Calculated properties

At the DFT-PBEsol level, MgCdZnO3 in P21 (-3% biaxial strain in the (001) plane) (remark: doubtful: it relaxed to a cell whose proportions differ from the given one's by over 8%) shows a hole effective mass mh* harmonically averaged over directions of 0.690 m_e, an energy difference ΔE with respect to the unstrained lattice of 11.43 meV/atom and an average in-plane stress (σxx + σyy)/2 (tensile > 0) of -4.837 GPa.
According to DFT (LDA), orthorhombic CdSnSeTe in #25 (on the lattice of CdZnSeTe) has a calculated energy band gap of 0.00 eV.
According to PBE+D3(BJ), trigonal selenium in #152 (+1% biaxial strain in the (0001) plane) has a lowest ω_opt(Γ) (< 0 if imaginary) of 122.9 cm⁻¹.
According to DFT (LDA), trigonal Fe3Co2Mn in #164 has a DOS near EF (about ±0.2 eV) of 1.507 states/eV per atom, a spin polarisation of the electronic states near the Fermi level of -3.35 % and a max. atomic spin moment ms of 2.253 μB.
At the optB88-vdW level, trigonal HfSi4C5 in #156 (remark: doubtful: it includes the strain energy of another functional's geometry) shows an E_form of -0.19 eV per atom.
At the DFT-r2SCAN level, hexagonal bismuth phosphide in #187 shows an E_form of 0.32 eV per atom.
At the DFT-r2SCAN level, tetragonal GeSi3O8 in #115 shows a calculated Eg (direct) of 5.539 eV.
At the PBE+U level, rhombohedral SrMn2B2O7 in #155 shows a max. atomic spin moment ms of 4.060 μB.
According to DFT-PBE, monoclinic TiTa2NbC4 in #8 has a DOS near EF (about ±0.2 eV) of 0.315 states/eV per atom.
At the DFT-PBE level, monoclinic Al3BSb4 in #8 shows a mean atomic volume of 27.1 Å³ per atom.
At the DFT-PBEsol level, D03 Fe3Ga (spins alternating (110) planes) shows a net spin moment of 0.00 Bohr magnetons per atom.
According to DFT-PBE, cubic GaAl3N4 in #215 has a mean electronic dielectric constant ε∞ of 4.858, a long-wavelength refractive index n∞ averaged over polarisation directions of 2.204 and a Δn (ne − no) of 0.000.
At the DFT-PBEsol level, monoclinic Li2MnFeO4 in #3 shows a max. atomic spin moment ms of 3.578 μB.
According to DFT-r2SCAN, trigonal GeSi2 in #164 (+2% biaxial strain in the (0001) plane) (remark: without LO-TO splitting) has a top zone-centre optical mode of 492 cm⁻¹.
According to DFT-PBE, LaLuO3 in P3m1 (-0.8% biaxial strain in the (0001) plane) has a mean atomic volume of 14.6 Å³ per atom.
According to bond-order (force field), rhombohedral CdZnTe2 in #160 (-2.25% biaxial strain in the (0001) plane) has a lowest ω_opt(Γ) (< 0 if imaginary) of 61.06 cm⁻¹.